Computed values

When an O atom (bonded to 3 Al of the surface) of reacted Mo(CO)6 (split into C6MoO5 (on Al) and O (on Al)) on bare Al(111) slab (at a coverage of 0.91/nm²) is calculated with RPBE ΔSCF on r2SCAN+rVV10 geometries (remark: its lab check passed, but had no case like this; other products may be lower), the BE(O 1s) relative to the Fermi edge with single-line experimental calibration is 530.81 eV. We ran HISS on V_Si near the interface of HfO2 over SiO2 on Si(001) (SiO2/Si(001) interface 1 at the upper face of the Si, 4.4 Å deep in Si, site with Si coordination number 4) (remark: one site in one model; the defect moves or rebonds away from this site; a nearby site is lower; a lower state of another sort isn't counted; not converged with the cell's size; a broken-symmetry spin state; the same calculation in HSE06 missed its lab check) and found that its +2/0 CTL with respect to the VBM of Si is 0.22 eV. When an Al-for-Ti substitution in rutile (titanium dioxide) (total magnetic moment 2 μB for q = +1 and 1 μB for q = 0) is calculated with DFT-HSE06 (remark: depends on the cell's size; the host itself traps this carrier about as well), the transition level ε(0/+) measured from the VBM is 0.34 eV and the transition level ε(0/+) measured down from the CBM is 3.08 eV. When the reaction of [Cd(C2H7NO)(H2O)4]²⁺ with H2O in water to give [Cd(C2H7NO)(OH)(H2O)4]⁺ and H⁺ (ligand, in any protonation state: ethanolamine) is calculated with PBE0-D3(BJ)/SMD//B3LYP-D4 with 12 explicit outer waters (remark: the same calculation in ωB97M-V/SMD missed its lab check; the method's mean absolute error on like measurements is 2.2 log units), the acidity constant pK_a at 25 °C is 9.3. When an O atom (bonded to 2 In and 1 Ga; 2.52 Å from the defect) at an O vacancy with one H 3.9 Å away (charge -1; as H on metal; the missing O was bonded to 2 In and 1 Zn; the metals nearest to the vacant site are Ga at 1.1 Å, Zn at 1.8 Å, Zn at 2.0 Å, In at 3.3 Å and Zn at 3.4 Å) in amorphous In-Ga-Zn oxide (In:Ga:Zn = 3:1:1) is calculated with DFT-r2SCAN (remark: such values missed their lab check; a learned potential made the glass; it may ionize in a larger cell; metals trap two of the electrons, and in HSE06 such forms are almost never as stable as charge +1), the C_Q(¹⁷O) is 5.24 MHz and the EFG asymmetry parameter η is 0.62. When a Si atom (bonded to 3 N at 1.79 to 1.86 Å and 1 Ga at 2.47 Å; 1.6 Å from the defect's centre; 0.8 Å into the amorphous Si3N4 from the interface at the N face (000-1) of Al0.25Ga0.75N) at an N vacancy (charge -1; 0.8 Å into the Al0.25Ga0.75N from the interface at the N face (000-1) of Al0.25Ga0.75N) in a stack of Al0.25Ga0.75N/Si3N4 heterostructure formed on the polar surfaces of Al0.25Ga0.75N is calculated with HSE06 ΔSCF (remark: atoms' shifts narrowly missed their lab check; one small model of the interface; the frozen core made Si's shifts 12% too large in test molecules), the Si 2p core-level shift (CLS) referenced to the same atom in the defect-free cell is -1.07 eV. When an In dangling bond (backed by two P and one O) with Si in place of the In near the interface of Al2O3 on In-terminated InP(001) (0.3 Å from interface 2 on the InP side, bottom cation-terminated InP(001) surface in contact with Al2O3) is calculated with TASK (remark: one site in one model; a metastable level in HSE06; a nearby site is lower; a lower state of another sort isn't counted; the same calculation in HSE06 missed its lab check), the Et − Ev (0/-1), InP is 1.13 eV. When the aqueous equilibrium [Ag(NO3)(H2O)3] ⇌ [Ag(NO3)(OH)(H2O)]⁻ + H2O + H⁺ (ligand, in any protonation state: nitrate) is calculated with ωB97M-V/SMD//B3LYP-D4 with 12 explicit outer waters (remark: this method missed its lab check; the method's mean absolute error on like measurements is 1.6 log units), the acidity constant pK_a at 25 °C is 12.4 and the standard reaction free energy ΔG° at 25 °C is 70.9 kJ/mol. We ran DFT-r2SCAN on an In atom (bonded to 6 O at 2.05 to 2.29 Å) in amorphous In-Ga oxide (In:Ga = 1:1) (defect-free, quenched sample 8) (remark: such values missed their lab check, which had only other elements; a learned potential made the glass) and found that its indium-115 quadrupolar coupling C_Q is 240 MHz and its EFG asymmetry parameter η is 0.74. We ran DFT-r2SCAN on decohesion at a (100) layer of zirconium atoms substituting for copper in Cu (copper) (Fm-3m) (Zr in the uncleaved crystal, Zr areal density 3.92 nm⁻², i.e. 1 per 4 primitive 2D cells, uncharged cell, interlayer spacing 1.79 Å at the cut) and found that its Bader charge on Zr is 1.45 e, its shortest Zr-Cu interatomic distance is 2.527 Å and its elongation along the sheet normal is 0.38 Å. We ran r2SCAN-D4//ωB97X-D3(BJ) on the reactant complex of the gas-phase ligand exchange B(CH3)3 + SiH3N(CH3)2 → B(CH3)2(N(CH3)2) + SiH3CH3 (spin-zero state) (remark: not checked against measurements) and found that its ΔH_298 with respect to the isolated reactants is -38.8 kJ/mol. We ran LAK on r2SCAN geometries on a Ga atom (neighbours O at 1.83, 1.88 and 1.89 Å; H at 1.58 Å; nearest metal In at 3.07 Å; 1.58 Å from the defect) at an O vacancy holding two H (charge 0; as two H on metals; the missing O was bonded to 2 In and 2 Ga; nearest metals Ga at 1.6 Å, Ga at 1.9 Å, In at 2.9 Å, In at 3.4 Å and In at 3.5 Å) in amorphous 3:2:1 indium-gallium-zinc oxide (remark: such values missed their lab check; a learned potential made the glass; includes a lasting rearrangement of the glass) and found that its ⁷¹Ga quadrupole coupling C_Q (eQV_zz/h) is 17.5 MHz and its EFG asymmetry parameter η is 0.68. We ran DFT-r2SCAN on a Ga atom (bonded to 4 O at 1.83 to 1.86 Å) (the lower in coupling of 2 such) in a-GaZnO (Ga:Zn = 1:1) (quenched, defect-free, sample ID 6) (remark: such values missed their lab check; a learned potential made the glass) and found that its ⁷¹Ga quadrupole coupling C_Q (eQV_zz/h) is -8.7 MHz and its EFG asymmetry parameter η is 0.77. We ran PBEsol on r2SCAN geometries on an Al interstitial in NbSi2 (niobium disilicide) (P6222) (remark: not checked against measurements; it pushes an atom of Si off its site) and found that its solution energy of Al relative to bulk Al is 3.52 eV. When a pair made of a vacant Si site and a Ga-for-Si substitution in zinc blende SiGe (an ordered alloy, charge 0, spin 1/2, about C1 symmetry, nucleus: Si with 4 Ge at 2.39 to 2.42 Å, 6.0 Å from the atom with the most spin) is calculated with DFT-HSE06 (remark: the isotropic part lacks core polarization), the ²⁹Si isotropic hf coupling (Axx + Ayy + Azz)/3 is -14.2 MHz and the axial spin-dipolar term b of the ²⁹Si A-tensor (A∥ = a_iso + 2b) is -3.63 MHz. When the N self-interstitial in zinc blende boron nitride (total magnetic moment 1 μB for q = 0 and 0 μB for q = -1) is calculated with DFT-r2SCAN, the ΔQ (0/-1) is 0.63 amu^½ Å and the peak atomic displacement for the 0/-1 charge-state pair is 0.06 Å.